First-principles data

Ga in place of Si near the interface of amorphous SiO2 atop amorphous InGaZnO4 in model 2, 2.8 Å from interface 1 in a-SiO2, coordinated by 4 O by HSE06 hybrid DFT (remark: one site in one model; a metastable level; involves a charge at which the stack's own anions bond to each other; this method missed its lab check) => thermodynamic charge-state transition energy (+1/0) measured from the valence band top of amorphous InGaZnO4 0.79 eV, E_C − E_t (+1/0, a-InGaZnO4) 1.84 eV, thermodynamic charge-state transition energy (+1/0) measured from the valence band top of amorphous SiO2 2.11 eV, E_C − E_t (+1/0, a-SiO2) 5.37 eV